Simulation summary

| Crystal | Case | Method | Bader charge of the reacting F atom in the activated complex [e] |
|---|---|---|---|
| NiAl(110) with 4.3 F per nm² on its terrace | etch step *NiF + *F → NiF2(g) (the Ni is an adatom, and takes F from the terrace), 0.92 nm² cell | r²SCAN+rVV10 | -0.88 |